Computed values

compound; symmetry; system; functional; remark; result
InBF4; Pnma; (011) slab; r2SCAN+rVV10; -; specific surface energy 0.20 J/m²
UMoO5; Pcca; -; r2SCAN+U; -; "mass density 7.04 g/cm³; decomposition energy (negative if stable) -16 meV per atom"
MnFe64Si63; Pm-3m; -; r2SCAN; the magnetic order is undecided; "maximum local magnetic moment 3.37 μB; net magnetization 0.04 T; magnitude of the spin polarisation P at the Fermi energy 23 %"
CaLu2O4; Cmcm; (130) surface; r2SCAN; -; ionization energy 4.33 eV
Sb8Te3; R-3m; -; r2SCAN+rVV10; -; computed electronic band gap 0.00 eV
Mn3Co3Ga2; Pmmm; -; r2SCAN; the magnetic order is undecided; "maximum local magnetic moment 3.55 μB; net magnetization 1.74 T; magnitude of the spin polarisation P at the Fermi energy 24 %; E(lowest non-FM order) − E(FM) 2 meV per magnetic atom"
ZnAl2GeN4; Pmn2_1; -; r2SCAN; -; "mass density 4.73 g/cm³; decomposition energy (negative if stable) -3 meV per atom; E_coh 4.94 eV per atom"
TiAlSi; Cmcm; (151) slab; r2SCAN; -; specific surface energy 1.65 J/m²